Calculated properties

| formula | space group | system | method | result |
|---|---|---|---|---|
| Y2AgTl | Fm-3m | - | r2SCAN | volume 26 Å³/atom |
| PuNiGa | P-62m | - | r2SCAN | elongation of the equilibrium shape 1.02; flatness of the equilibrium shape 1; mean surface energy of the equilibrium shape 1.32 J/m²; formation energy of a 5 nm particle -0.322 eV per atom |
| Y5NiS4 | C2/m | - | r2SCAN+rVV10 | bulk modulus 88 GPa |
| Ni2B | I4/mcm | (312) surface, no spin | RPBE | work function 4.9 eV |